Simulation summary

With HSE06+rVV10 on r2SCAN+rVV10 geometries, we obtain for one Ca atom on free-standing monolayer GaS with one S vacancy in the upper face (where it lands from above, in a periodic sheet of 63 atoms) a HOMO energy referenced to vacuum at the atom-bearing face of -4.71 eV and a lowest unoccupied molecular orbital (LUMO) energy with respect to the vacuum on the atom's side of the sheet of -2.92 eV. Calculations on gaseous InHBr2 (name: dibromohydridoindium) with G0W0@ωB97X-D3(BJ)//ωB97X-D3(BJ) (remark: not checked against measurements) yield a binding energy of occupied level 8, counted from the highest, with levels of like energy grouped of 26.0 eV.